First-principles data

* gaseous AlCl2(OSiMe3), name: dichloro(trimethylsiloxo)aluminium: PBE0-D3(BJ)//ωB97X-D3(BJ) (remark: not checked against measurements) first vertical ionization energy 10.05 eV, adiabatic ionization energy 9.20 eV, adiabatic electron affinity 1.12 eV, anion VDE 2.55 eV
* gaseous GeMeBr, name: bromo(methyl)germanium: CCSD(T)//ωB97X-D3(BJ) (remark: not checked against measurements) first vertical ionization energy 9.07 eV, adiabatic ionization energy 8.72 eV, electron affinity at the fixed neutral geometry 0.96 eV, adiabatic electron affinity 1.14 eV, anion VDE 1.28 eV
* gaseous RhFCl2, name: dichlorofluororhodium: B2GP-PLYP-D3(BJ)//ωB97X-D3(BJ) (remark: not checked against measurements) first vertical ionization energy 10.55 eV, electron affinity at the fixed neutral geometry 3.53 eV
* gaseous RhI(CO)2, name: dicarbonyliodorhodium: PBE0-D3(BJ)//ωB97X-D3(BJ) (remark: not checked against measurements) first vertical ionization energy 8.81 eV, adiabatic ionization energy 8.76 eV, adiabatic electron affinity 2.40 eV
* gaseous P(OH)2, name: dihydroxophosphorus: CCSD(T)//ωB97X-D3(BJ) (remark: not checked against measurements) first vertical ionization energy 7.58 eV, adiabatic ionization energy 7.11 eV
* gaseous ClOF, name: fluorooxochlorine: ωB97M-V//ωB97X-D3(BJ) (remark: not checked against measurements) first vertical ionization energy 10.82 eV, adiabatic ionization energy 10.65 eV, electron affinity at the fixed neutral geometry 0.47 eV, adiabatic electron affinity 2.98 eV, anion VDE 4.43 eV
* gaseous CrO2(OH)2, name: dihydroxodioxochromium: PBE0-D3(BJ)//ωB97X-D3(BJ) (remark: not checked against measurements; the double hybrid and the other functionals disagree) first vertical ionization energy 11.61 eV, adiabatic ionization energy 10.97 eV, electron affinity at the fixed neutral geometry 1.99 eV, adiabatic electron affinity 2.79 eV, anion VDE 3.73 eV
* gaseous SiMe2, name: dimethylsilicon: B2GP-PLYP-D3(BJ)//ωB97X-D3(BJ) (remark: not checked against measurements) first vertical ionization energy 8.11 eV, adiabatic ionization energy 7.64 eV, electron affinity at the fixed neutral geometry 0.27 eV, anion VDE 0.47 eV
* gaseous tBu, name: tert-butyl radical: CCSD(T)//ωB97X-D3(BJ) (remark: not checked against measurements) first vertical ionization energy 7.18 eV
* gaseous PtI, name: platinum monoiodide: B2GP-PLYP-D3(BJ)//ωB97X-D3(BJ) (remark: not checked against measurements; includes a large, rough spin-orbit shift) first vertical ionization energy 8.69 eV, adiabatic electron affinity 2.36 eV
* gaseous Ge(SH)2, name: bis(sulfanyl)germanium: r2SCAN-D4//ωB97X-D3(BJ) (remark: not checked against measurements) first vertical ionization energy 9.15 eV, adiabatic ionization energy 8.84 eV, electron affinity at the fixed neutral geometry 0.64 eV, adiabatic electron affinity 0.98 eV, anion VDE 1.49 eV
* gaseous GeMe3(dmae), name: (2-dimethylaminoethoxy)trimethylgermane: r2SCAN-D4//ωB97X-D3(BJ) (remark: not checked against measurements) first vertical ionization energy 7.71 eV, adiabatic ionization energy 6.89 eV
* gaseous SiMe(OH), name: hydroxo(methyl)silicon: ωB97M-V//ωB97X-D3(BJ) (remark: not checked against measurements) first vertical ionization energy 8.55 eV, adiabatic ionization energy 8.17 eV
* gaseous Ga(NHMe), name: (methylamido)gallium: ωB97M-V//ωB97X-D3(BJ) first vertical ionization energy 8.48 eV
* gaseous WCl5, name: tungsten pentachloride: CCSD(T)//ωB97X-D3(BJ) (remark: not checked against measurements) first vertical ionization energy 8.68 eV, adiabatic ionization energy 8.62 eV, electron affinity at the fixed neutral geometry 3.17 eV, adiabatic electron affinity 3.46 eV, anion VDE 3.63 eV
* gaseous Ta(SH)3, name: tris(sulfanyl)tantalum: r2SCAN-D4//ωB97X-D3(BJ) (remark: not checked against measurements; a ground state's spin is unsure; the neutral has a lower form) first vertical ionization energy 7.67 eV, adiabatic ionization energy 6.88 eV, electron affinity at the fixed neutral geometry 1.15 eV, electron affinity (adiabatic, anion rearranged) 3.39 eV
* gaseous Ir(NH3), name: ammineiridium: r2SCAN-D4//ωB97X-D3(BJ) (remark: not checked against measurements) first vertical ionization energy 6.89 eV, adiabatic ionization energy 6.93 eV, adiabatic EA (anion relaxes to weakly associated fragments) 0.90 eV, E(neutral) − E(anion) at the optimised anion geometry (weakly bound fragments) 1.77 eV
* gaseous TiCl2(OtBu), name: (tert-butoxo)dichlorotitanium: PBE0-D3(BJ)//ωB97X-D3(BJ) (remark: not checked against measurements) first vertical ionization energy 8.18 eV, adiabatic ionization energy 7.86 eV, electron affinity at the fixed neutral geometry 0.77 eV, adiabatic electron affinity 1.27 eV, anion VDE 1.75 eV
* gaseous CoF(NH2), name: amidofluorocobalt: PBE0-D3(BJ)//ωB97X-D3(BJ) (remark: not checked against measurements) first vertical ionization energy 9.27 eV, electron affinity at the fixed neutral geometry 1.24 eV, adiabatic electron affinity 1.33 eV, anion VDE 1.50 eV
* gaseous Co(SiH3)(CO)3, name: tricarbonyl(silyl)cobalt: B2GP-PLYP-D3(BJ)//ωB97X-D3(BJ) (remark: not checked against measurements; the double hybrid and the other functionals disagree; spin-contaminated) first vertical ionization energy 9.61 eV, adiabatic ionization energy 9.20 eV, electron affinity at the fixed neutral geometry -0.78 eV, adiabatic electron affinity 0.61 eV, anion VDE 1.45 eV
* gaseous Si(OMe)3(OiPr), name: isopropoxytrimethoxysilane: B2GP-PLYP-D3(BJ)//ωB97X-D3(BJ) (remark: not checked against measurements) first vertical ionization energy 10.34 eV, adiabatic ionization energy 9.33 eV
* gaseous MnMe(CO), name: carbonyl(methyl)manganese: B2GP-PLYP-D3(BJ)//ωB97X-D3(BJ) (remark: not checked against measurements; spin-contaminated; a structure keeps a stray imaginary mode) first vertical ionization energy 6.74 eV, adiabatic ionization energy 6.17 eV, electron affinity at the fixed neutral geometry 0.54 eV, adiabatic electron affinity 0.58 eV
* gaseous BiF3, name: bismuth trifluoride: B2GP-PLYP-D3(BJ)//ωB97X-D3(BJ) (remark: not checked against measurements) first vertical ionization energy 12.71 eV, adiabatic ionization energy 12.51 eV, electron affinity at the fixed neutral geometry 0.66 eV, adiabatic electron affinity 1.53 eV, anion VDE 3.31 eV
* gaseous TaF2, name: tantalum difluoride: r2SCAN-D4//ωB97X-D3(BJ) (remark: not checked against measurements; a ground state's spin is unsure) first vertical ionization energy 8.54 eV, adiabatic ionization energy 8.02 eV, electron affinity at the fixed neutral geometry 1.09 eV, adiabatic electron affinity 1.07 eV, anion VDE 1.14 eV